Simulation summary

1. monoclinic Cd2Sn2P3Sb (space group C2, monoclinic), +4.5% (010) biaxial strain: PBEsol E_strain 22.51 meV per atom, avg. in-plane stress (+ = tension) 2.846 GPa
2. scheelite LaNbO4, -0.8% (001) biaxial strain: r2SCAN+SOC E_strain 1.452 meV per atom, avg. in-plane stress (+ = tension) -2.072 GPa
3. β-GaN, shear strain of +1.5% between the [110] and [001] directions: PBEsol+D3(BJ) E_strain 1.213 meV per atom, shearing stress 2.311 GPa
4. MgLaCu2 (space group Fm-3m), +3.6% biaxial strain in the (111) plane: HSE06 (remark: doubtful) E_strain 7.655 meV per atom
5. HgMoO4 (space group C2/c), -2.4% biaxial strain in the (100) plane: vdW-DF3-opt1 E_strain 4.978 meV per atom, avg. in-plane stress (+ = tension) -2.366 GPa
6. rutile SnO2, +0.75% (100) biaxial strain: PET-OMat-S+D3(BJ) (machine-learned potential) E_strain 0.887 meV per atom, avg. in-plane stress (+ = tension) 1.738 GPa
7. beta-TaNO (space group P2_1/c, monoclinic), +0.8% (010) biaxial strain: r2SCAN E_strain 2.271 meV per atom, avg. in-plane stress (+ = tension) 4.184 GPa
8. orthorhombic KAlSeTe (space group I2_12_12_1, orthorhombic), +3.6% axial strain in the [010] direction: PBEsol+D3(BJ) E_strain 5.072 meV per atom, uniaxial stress (+ tensile, − compressive) 1.571 GPa